DFT results

formula & space group & case & functional & remark & substitution energy E$_{sub}$ [eV] \\
\hline
BiTeO$_4$ & #1 & iodine substitutional on tellurium ($\mathrm{I_{Te}}$) (3-fold site), 1 in 8 & r²SCAN & - & 4.0 \\
La$_3$Cu$_4$Al$_4$ & #121 & zinc substitutional on copper ($\mathrm{Zn_{Cu}}$), 1 in 12 & PBEsol & - & -0.1 \\
PtNi$_3$GeSi$_3$ & #146 & antimony substitutional on germanium ($\mathrm{Sb_{Ge}}$), 1 in 4 & rev-vdW-DF2 & doubtful: it includes the strain energy of another functional's geometry & -0.3 \\
CaB2H8 & P42/m & Mg substituting for Ca, 1 in 4 & r²SCAN & - & 2.1 \\
Y$_2$BiTe & #166 & selenium substitutional on tellurium ($\mathrm{Se_{Te}}$), 1 in 7 & SevenNet-0 (machine-learned potential) & - & -0.8 \\
rock-salt zinc(II) oxide & - & calcium substitutional on zinc ($\mathrm{Ca_{Zn}}$), 1 in 27 & PBEsol & - & -3.1 \\
Ta$_5$Nb$_2$MoC$_8$ & #12 & zirconium substitutional on niobium ($\mathrm{Zr_{Nb}}$), 1 in 4 & PBEsol & - & -0.8 \\
AgHg$_2$AlTe$_4$ & #121 & gallium substitutional on mercury ($\mathrm{Ga_{Hg}}$), 1 in 8 & r2SCAN+D4 & doubtful: it includes the strain energy of another functional's geometry & 0.1 \\
β′-molybdic oxide & - & germanium substitutional on molybdenum ($\mathrm{Ge_{Mo}}$) (site 2 of 2), 1 in 8 & PBEsol & - & 5.9 \\
wurtzite CdSe & P63mc & Re substituting for Cd, 1 in 18 & PET-OMAD-S (machine-learned potential) & - & 4.8 \\
LaPt$_4$Ga$_6$ & #187 & palladium substitutional on platinum ($\mathrm{Pd_{Pt}}$) (8-fold site), 1 in 12 & PBEsol & - & 0.3 \\
CaPd$_6$As$_4$ & #187 & zinc substitutional on arsenic ($\mathrm{Zn_{As}}$) (9-fold site), 1 in 12 & HSE06 & doubtful: it includes the strain energy of another functional's geometry & -0.8 \\